Task: estimate the HSE06 hybrid DFT result for the CdCa₂As₂ (100) surface [Cmc2₁] (8.6 Å film).
Answer: mean nearest-neighbour (NN) spacing 2.736 Å, slab thickness d between the centres of the outermost atoms 6.995 Å and shortest interatomic contact 2.599 Å